Computed values

Crystal & Symmetry & Method & Remark & Calculated band gap [eV] & lab value \\
\hline
Mn3OF5 & C2/m, No. 12 & r²SCAN+U & - & 0.63 & - \\
magnesium orthogermanate (Mg2GeO4) & Pnma, No. 62 & HSE06 hybrid DFT & - & 5.47 & Mg2GeO4 (spinel, Fd-3m): optical gap = 5.1 eV (film, spectroscopic ellipsometry) \\
strontium praseodymium scandium oxide SrPr2Sc2O7 & I4/mmm, No. 139 & GW (G0W0@r²SCAN) & 4f levels left out & 5.65 & - \\
copper manganese telluride Cu4MnTe4 & I-42m, No. 121 & HSE06 hybrid DFT & - & 0.00 & - \\
ReGa5 intermetallic & Cmce, No. 64 & HSE06 hybrid DFT & - & 0.00 & - \\
potassium hafnium telluride K4HfTe4 & P4_2/nmc, No. 137 & r²SCAN+rVV10 & - & 2.72 & - \\
SrAgSb & P21/m & r²SCAN+rVV10 & - & 0.22 & - \\
ordered In0.75Ga0.25Te & I-42m, No. 121 & HSE06 hybrid DFT & - & 0.13 & - \\
C12H13CsO9 & P-1, No. 2 & HSE06 hybrid DFT & - & 5.57 & - \\
PdHBr4 & C2/c & r²SCAN+rVV10 & - & 0.00 & - \\
ScHf2Zr8 intermetallic & P-1, No. 2 & r2SCAN meta-GGA & - & 0.00 & - \\
C12H19N3O3 & P2_1, No. 4 & HSE06 hybrid DFT & - & 5.34 & - \\
As2Te2S & R-3m, No. 166 & GW (G0W0@r²SCAN) & - & 0.93 & - \\
La2O2(O2) & C2/m, No. 12 & HSE06 hybrid DFT & - & 5.28 & - \\
lanthanum cobalt oxide La2Co2O7 & I-4, No. 82 & HSE06 hybrid DFT & - & 0.67 & - \\
C6H16Br4N2Pb & P2_1/c, No. 14 & HSE06 hybrid DFT & - & 3.31 & - \\